Computed values

According to rVV10, ordered Hf0.5Zr0.5S1.5Te0.5 (P-3m1, no. 164) has an electronic density of states near the Fermi level (within about 0.4 eV) of 0.305 states/eV per atom.
At the HSE06+D3(BJ) level, Hf2ZrS4Te2 (P-3m1, no. 164) shows an electronic density of states near the Fermi level (within about 0.4 eV) of 0.144 states/eV per atom.
According to DFT-PBEsol, As on the In site in InTe (Fm-3m, no. 225) (6.25% As doping) has an electronic density of states near the Fermi level (within about 0.4 eV) of 0.432 states/eV per atom.
According to HISS, TaRhZn2 (P4mm, no. 99) has an electronic density of states near the Fermi level (within about 0.4 eV) of 0.242 states/eV per atom.
At the hybrid DFT (HSE06) level, a neutral In-on-Al antisite in V4InAlC2 (P-6m2) (32-atom cell) shows an electronic density of states near the Fermi level (within about 0.4 eV) of 0.438 states/eV per atom.
At the r²SCAN+rVV10 level, Ni substituting for Mn in MnRh2Ga (Fm-3m) (25% Ni) shows an electronic density of states near the Fermi level (within about 0.4 eV) of 0.460 states/eV per atom, a spin polarization P close to the Fermi level of 35.76 %, a net spin magnetic moment per cell of 15.71 μB and a maximum site-projected spin moment of 3.877 μB.
According to hybrid DFT (HSE06), Bi on the Nb site in Cs2NbBr2I4 (I4/mmm, no. 139) (substitution level 1/4) has an electronic density of states near the Fermi level (within about 0.4 eV) of 0.305 states/eV per atom.
According to optPBE-vdW, CoPtNi2 (P4mm) has an electronic density of states near the Fermi level (within about 0.4 eV) of 1.388 states/eV per atom, a spin polarization P close to the Fermi level of -54.26 % and a maximum site-projected spin moment of 1.751 μB.
According to WC, Au substituting for In in L12 Pt3In (Pm-3m) (1 in 8) has an electronic density of states near the Fermi level (within about 0.4 eV) of 0.788 states/eV per atom.
According to hybrid DFT (HSE06), a neutral Pt vacancy in Ta6PtSn (Pm-3) (32-atom cell) has an electronic density of states near the Fermi level (within about 0.4 eV) of 0.826 states/eV per atom.
At the AM05 level, ordered Sc2Al0.5In0.5Si2 (P4/m, no. 83) shows an electronic density of states near the Fermi level (within about 0.4 eV) of 0.406 states/eV per atom.
At the hybrid DFT (HSE06) level, P on the C site (site 4 of 4) in Ta4V3C7 (R-3m, no. 166) (14.3% P doping) shows an electronic density of states near the Fermi level (within about 0.4 eV) of 0.364 states/eV per atom.
At the r²SCAN+SOC level, ScZr3Rh12 (P4/mmm) shows an electronic density of states near the Fermi level (within about 0.4 eV) of 0.855 states/eV per atom.
According to DFT-PBEsol, PtCo3Si2 (Pmc21, no. 26) has an electronic density of states near the Fermi level (within about 0.4 eV) of 0.804 states/eV per atom, a spin polarization P close to the Fermi level of -17.67 % and a maximum site-projected spin moment of 0.613 μB.
According to rev-vdW-DF2, a neutral Ga interstitial in SrAg2GaSn (Imm2, no. 44) (supercell of 25 atoms) has an electronic density of states near the Fermi level (within about 0.4 eV) of 0.362 states/eV per atom.
According to DFT-PBEsol, Cd on the Al site (site 2 of 2) in NbNiAl2 (I-4m2, no. 119) (10% Cd doping) has an electronic density of states near the Fermi level (within about 0.4 eV) of 0.758 states/eV per atom.